Simulation summary

With r2SCAN+rVV10, we obtain for Co1 La1 S5 Th1 (space group Cc) (remark: the magnetic order is undecided) a net magnetic moment μ of 0.00 Bohr magnetons per atom.
Calculations on Ag3 La1 Sb2 (space group P-6m2) with r2SCAN+rVV10 yield a density ρ of 8.22 g/cc, an energy relative to the most stable decomposition products of 185 meV per atom, an atomization energy per atom of 3.61 eV atom⁻¹ and a N(E_F) of 0.21 per eV per atom.
Calculations on ordered V3In0.5Ga0.5(113) (space group P4/mmm) with DFT-r2SCAN yield a surface energy of 2.25 J/m2.
Calculations on Y2Si5 (space group R-3m) with DFT-r2SCAN yield a formation energy of -0.42 eV atom⁻¹.
With DFT-r2SCAN, we obtain for Ca3LaAlAs4 (space group P-43n) a net magnetic moment μ of 0.00 Bohr magnetons per atom.
With DFT-r2SCAN, we obtain for Nb3 O7 (space group I4/mmm) a cell volume per atom of 14.0 Å³/atom.
Calculations on NiSnO3 (space group R-3) (double counting: following, bands: r2scan, kelvin: 600) with r2SCAN+DMFT at 600 K yield a magnetic-ion PDOS normalized to the total DOS at the poorer DMFT gap edge (0 when the gap is absent or determined by a wide band) of 0.00 %.
Calculations on Co1 Fe4 (space group I4/mmm) with DFT-r2SCAN yield a shear modulus of 94 GPa and a Young modulus of 242 GPa.
Calculations on N1 Sb1 Sc2 Se3 (space group P-3m1) with r2SCAN+rVV10 yield a formation energy of -1.18 eV atom⁻¹.
With DFT-r2SCAN, we obtain for Ba2Sr3O5 (space group R-3m) a formation energy of -2.87 eV atom⁻¹.
With DFT-r2SCAN, we obtain for In1 N3 Ti3 (space group P4/mmm) a density ρ of 6.00 g/cc, an energy relative to the most stable decomposition products of 23 meV per atom, an atomization energy per atom of 6.04 eV atom⁻¹ and a N(E_F) of 0.41 per eV per atom.
With r2SCAN+rVV10, we obtain for Br1 Cr1 S1(001) (space group Pmmn) a surface energy of 0.13 J/m2.
With PBEsol+DMFT at 600 K with a fixed double counting, paramagnetic, we obtain for Cr5 S8 (space group C2/m) a band gap of the paramagnetic state from DMFT of 0.0 eV, a largest unscreened (instantaneous) local moment along one axis within DMFT of 3.23 μ_B and a largest long-lived local moment along one axis in paramagnetic DMFT of 2.95 μ_B.
With DFT-r2SCAN, we obtain for HfNbMn3Al (space group P63mc) a cell volume per atom of 15.5 Å³/atom.
With r2SCAN+rVV10, we obtain for F1 O4 Sn2 V1 (space group P2/m) a density ρ of 5.82 g/cc, an energy relative to the most stable decomposition products of 72 meV per atom and an atomization energy per atom of 5.17 eV atom⁻¹.
Calculations on PuNi3-type PrNi3 with DFT-r2SCAN yield a density ρ of 8.82 g/cc, an energy relative to the most stable decomposition products of 5 meV per atom and a N(E_F) of 0.73 per eV per atom.
Calculations on Cd6 Mg1 Na1 (space group P-6m2) with DFT-r2SCAN yield a density ρ of 6.96 g/cc, an energy relative to the most stable decomposition products of 26 meV per atom, an atomization energy per atom of 1.23 eV atom⁻¹ and a N(E_F) of 0.29 per eV per atom.
With B3LYP, we obtain for Al1 Ca3 Dy1 O12 Ti3 (space group Pc) a density ρ of 4.83 g/cc.
With r2SCAN+rVV10, we obtain for P2 Pt1 Ti3 (space group Imm2) a formation energy of -1.09 eV atom⁻¹.
With DFT-r2SCAN, we obtain for Co1 Cr3 Cu1 Te6 (space group P312) a density ρ of 6.88 g/cc, an energy relative to the most stable decomposition products of 106 meV per atom, an atomization energy per atom of 3.24 eV atom⁻¹ and a N(E_F) of 0.38 per eV per atom.
With DFT-r2SCAN, we obtain for CoTi2Se4 (space group C2/m) a density ρ of 5.88 g/cc, an energy relative to the most stable decomposition products of 25 meV per atom, an atomization energy per atom of 4.55 eV atom⁻¹ and a N(E_F) of 0.46 per eV per atom.
With r2SCAN+rVV10, we obtain for Bi1 Pd2 S6 Zr1 (space group P21/m) (remark: without spin-orbit coupling) a computed bandgap energy of 0.00 eV.
Calculations on C1 Nb1 V2 (space group Cmcm) with anisotropic Eliashberg theory in r2SCAN yield a r2SCAN superconducting critical temperature from the anisotropic Eliashberg equations of 0.0 K.
Calculations on the (001) surface of Hf3TaGaSi (space group C2) with DFT-r2SCAN yield a surface energy of 2.68 J/m2.
Calculations on ordered Hf0.25Zr0.75O2 (space group P-1) with DFT-r2SCAN yield a density ρ of 6.85 g/cc, an energy relative to the most stable decomposition products of 1 meV per atom and an atomization energy per atom of 7.60 eV atom⁻¹.
With DFT-r2SCAN, we obtain for Ga1 Mg1 N5 Sc2 Zr1 (space group P3m1) a density ρ of 4.96 g/cc, an energy relative to the most stable decomposition products of 68 meV per atom and an atomization energy per atom of 5.80 eV atom⁻¹.
Calculations on Ni1 Si1 V1(210) (space group Pnma) with DFT-r2SCAN yield a workfunction of 4.82 eV.
Calculations on Al3 Pt2 Si1(201) (space group Cmc21) with DFT-r2SCAN yield a surface energy of 1.44 J/m2.
With DFT-r2SCAN, we obtain for Hf1 La1 O5 Sc1 (space group C2/m) a cell volume per atom of 13.6 Å³/atom.
With DFT-PBEsol, we obtain for Mn7 Nb4 Zr2(10-14) (space group R-3m) (no spin) a workfunction of 4.37 eV.
With DFT-r2SCAN, we obtain for NiPd4Cu3 (space group Im-3m) a formation energy of -0.08 eV atom⁻¹.
With DFT-r2SCAN, we obtain for Al2 Mn3 Si1 (space group C2/m) (no spin) a formation energy of 0.03 eV atom⁻¹.